Simulation summary

With HSE06-D3//r²SCAN+rVV10, we obtain for Sb(SiMe3)3 adsorbed on α-cristobalite SiO2(101) with 4.9 single silanols per nm² (intact molecule, surface coverage 0.61 nm^-2) (remark: the same calculation in r2SCAN+rVV10 missed its lab check) an adsorption energy, negative when adsorption is favourable of -1.12 eV.